Computed values

- V3B2 (P4/mbm): r2SCAN surface energy γ of the lowest-energy face in its most stable termination at the boron-rich limit 3.49 J/m^2, work function Φ for the most stable facet and termination at the B-rich limit 4.52 eV
- Ni3SiB (C2/m): r2SCAN surface energy γ of the lowest-energy face in its most stable termination at the boron-rich limit 1.42 J/m^2, Φ for the most stable face and termination at the B-rich extreme 4.81 eV